Within r²SCAN+rVV10//rev-vdW-DF2, the reaction Co(Cp)* → Co(cyclo[CCHCHCHCH])* + H* on Si-terminated CoSi2(111) precovered with 2.0 Co(Cp) per nm² (lateral cell area: 1.49 nm²) (remark: the same calculation in rev-vdW-DF2 missed its lab check on clean surfaces' barriers; only an estimate, as no saddle converged) is found to have an activation barrier relative to the adsorbed reactant of 2.00 eV and a reverse barrier referenced to the products adsorbed separately of 1.72 eV.

Within rev-vdW-DF2, SiClCH3* → SiCH3* + Cl* on the Si-terminated TaSi2(10-12) surface (remark: this method missed its lab check) is found to have an activation barrier relative to the adsorbed reactant of 0.30 eV.

SiClOC(CH3)(CHC(CH3)(O))* → acac* + SiCl* on Co/Si-terminated CoSi(100) (acac: acetylacetonate) was studied in r²SCAN+rVV10//rev-vdW-DF2 (remark: the same calculation in rev-vdW-DF2 missed its lab check; the saddle has no imaginary mode on a rigid slab; the slab's lower magnetic state isn't used), where its activation barrier relative to the adsorbed reactant equals 0.58 eV.

the H-transfer step from adsorbed CH2C(C)C(CH2)CH2 to the Ru(10-15) surface, CH2C(C)C(CH2)CH2* → CH2C(C)C(CH)CH2* + H* was studied in RPBE//rev-vdW-DF2, where its activation barrier relative to the adsorbed reactant equals 1.20 eV.